compound	space group	theory	E_f [eV atom⁻¹]
PmAg5Zn	No. 131	DFT-PBEsol	-0.18